DFT results

F at the Σ5 (001) twist GB in fcc Rh, one solute atom per 0.72 nm²; RPBE (remark: the same calculation in r2SCAN missed its lab check); minimum segregation energy over all sites, relative to a substitutional site in bulk Rh (negative if bound): -1.26 eV
Cl at the Rh(111)/TiN(111) coincidence interface with Ti-terminated TiN, one solute atom per 1.00 nm², matched at 16:13 surface cells, rotated by 13.9°, TiN strained by -0.4% and -0.4%; DFT (r2SCAN) (remark: not checked against measurements; an idealized interface, with no sites tried inside the TiN); minimum segregation energy over all sites, relative to a substitutional site in bulk Rh (negative if bound): -0.76 eV